Calculated properties

According to HSE12, Ti6Ru2CoNiCu2 (I4mm) (remark: doubtful: the cell and its end members may not have kept one structure) has an energy of mixing ΔE_mix (reference states: Ti3RuCoCu and Ti3RuNiCu, both in space group P4mm) of -0.463 meV atom⁻¹.